Calculated properties

| Formula | System | Method | Remark | Infrared intensity (per cell, field normal to the surface) [km/mol] |
|---|---|---|---|---|
| α-cristobalite SiO₂(101) slab bearing 4.9 single silanols (≡Si-OH) per square nanometer of surface | band of the O-H stretch of OH bonded to Hf (one mode per cell) at the reacting site after the step O-HfI3* + H2O → O-HfI2(OH)* + HI (earlier: HfI4 binds at O-H and loses I as HI), in-plane cell area of 1.6 nm² | rev-vdW-DF2 | not checked against measurements; the product may have lower forms | 15 |